Within PBE0-D3(BJ), gaseous GaCl2(OAc) is found to have a molecular dipole moment of 3.94 D, an energy of the highest occupied molecular orbital of -9.13 eV, a computed HOMO–LUMO gap of 8.04 eV, a ZPE of 143.2 kJ mol⁻¹, an absolute entropy at 298 K (standard state) of 410 J/(mol K) and a harmonic frequency of the mode with the highest IR intensity of 1541 cm^-1.

gaseous SnCl3(OtBu) (name: (tert-butoxo)trichlorotin) was studied in ωB97M-V without VV10//ωB97X-D3(BJ), where its electric dipole moment equals 2.63 D.

Within rev-vdW-DF2, gaseous Cu4(C3H9O3P)4(O2CCF3)4 (C3H9O3P has SMILES COP(OC)OC) (from the crystal with space group P-1, 2 formula units per primitive cell, an ordered model of a disordered crystal) is found to have an electric dipole moment of 1.53 D, a lowest harmonic vibrational frequency of 11 cm^-1, an average Cu-O bond distance of 2.072 angstrom and an average Cu-P bond distance of 2.125 angstrom.

gaseous GaHF2 was studied in PBE0-D3(BJ), where its molecular dipole moment equals 2.66 D, its energy of the highest occupied molecular orbital equals -10.45 eV, its computed HOMO–LUMO gap equals 9.02 eV, its ZPE equals 28.6 kJ mol⁻¹, its absolute entropy at 298 K (standard state) equals 278 J/(mol K) and its harmonic frequency of the mode with the highest IR intensity equals 567 cm^-1.